Calculated properties

| Compound | Space group | Theory | Result |
|---|---|---|---|
| trigonal Sn4SeS7 | P3m1 | r²SCAN+rVV10 | mean atomic volume 23.5 A^3/atom |
| orthorhombic CoAgSn2 | Pmn21 | WC | D(E) averaged from about 0.2 eV below to about 0.2 eV above EF 0.576 states/eV per atom |